Calculated properties

Q: What does r2SCAN+rVV10 give for CoVTe2 (Cmce, No. 64)?
A: The calculated energy gap is 0.00 eV.